| compound | symmetry | case | method | mean density of states in a window of roughly ±0.4 eV centred on E<sub>F</sub> [states/eV per atom] |
|---|---|---|---|---|
| RuNiAl<sub>12</sub> | Amm2, No. 38 | neutral vacancy on the Al sublattice (next to 10 Al and 1 Ru), 42-atom supercell | r²SCAN+SOC | 0.347 |